Simulation summary

Within PET-OMat-S (machine-learned potential), AlCuTi in P3m1 is found to have an E_f of -0.09 eV per atom.

Within PBE, the (010) facet of NiPtV in Imm2 (film 7.3 angstroms in thickness) is found to have an electronic density of states near the Fermi level (within about 0.2 eV) of 1.324 states/eV per atom.